1. monoclinic Sr2SiN2Cl2 (space group C2/m): DFT-PBE static relative permittivity 12.8
2. A-type Y2O3 (space group P-3m1), pressurized to 2.5 GPa: DFT-PBE static relative permittivity 20.0; vs lab value: Y2O3 (cubic, Ia-3) at ambient pressure: static permittivity 15
3. 2H-ScCuO2, +1.6% (0001) biaxial strain: DFT-PBE static relative permittivity 15.2
4. SrGeTi2O6 (space group P4mm): DFT-PBEsol static relative permittivity 65.9